First-principles data

CrVO4-type InPO4 [Cmcm, No. 63] by HSE06 with spin-orbit coupling where it matters, over all directions → CBM effective mass 0.40 m_e
CaBiMgTaO6 [P21, No. 4] by r²SCAN → shear modulus μ 77 GPa, Young's modulus of elasticity 198 GPa
LiMg4RhF12 [I41md, No. 109], (110) surface by r²SCAN → surface energy 0.9 J/m2
Li2Mo2O7 [P-1, No. 2] by r2SCAN+rVV10 → density ρ 3.80 g/cm³, signed distance to the hull of all other phases (positive above) 31 meV per atom, cohesive energy per atom 5.42 eV per atom
AgAlF6 [R-3], (01-12) surface, atoms: as cut by r2SCAN+rVV10 → semilocal IP 10.21 eV, semilocal electron affinity χ = E_vac − E_C 8.85 eV
LiHgBO3 [P3, No. 143] by r²SCAN → density ρ 6.49 g/cm³, cohesive energy per atom 4.58 eV per atom
Ga2AlN3 [Imm2, No. 44], (132) surface by r²SCAN → surface energy 2.2 J/m2
AuGe2 [Pa-3] by r²SCAN → net magnetic moment μ 0.0 μB per atom
defect chalcopyrite CdGa2Se4 [I-4], start: r²SCAN by GW (G0W0 from r2SCAN) → calculated energy band gap 2.8 eV [measured: band gap 2.43 eV (defect chalcopyrite, 298 K)]
Fe2NiPd [Pmma, No. 51] by r²SCAN → calculated energy band gap 0.0 eV
ScSb3Te6 [R-3m, No. 166] by r2SCAN+rVV10 → compression modulus 30 GPa
Ir2Si [P4/nmm, No. 129], (001) surface by r²SCAN → surface energy 1.7 J/m2